## amorphous In-Ga-Zn oxide (In:Ga:Zn = 4:1:1)
r2SCAN results
remark: a learned potential made the glass
percentage of In atoms with coordination number 4: 4 %
percentage of In atoms with coordination number 5: 40 %
percentage of In atoms with coordination number 6: 54 %
percentage of In atoms with coordination number 7: 1 %

## amorphous In-Ga-Zn oxide (In:Ga:Zn = 2:1:1)
r2SCAN results
remark: a learned potential made the glass
percentage of In atoms with coordination number 4: 4 %
percentage of In atoms with coordination number 5: 44 %
percentage of In atoms with coordination number 6: 51 %
percentage of In atoms with coordination number 7: 1 %